DFT results

formula  symmetry  system  functional  result
Sr2AlNbO6  Fm-3m  -  HSE06 hybrid DFT  calculated widest DOS gap near the Fermi level EF 4.554 eV; calculated occupied-unoccupied gap 4.554 eV
Mg2Sc3Hf  P4/mmm  neutral Hf vacancy defect (Vac_Hf), supercell size: 24 atoms  HSE06 hybrid DFT  density of states N(E) averaged over approximately EF ± 0.4 eV 0.692 states/eV per atom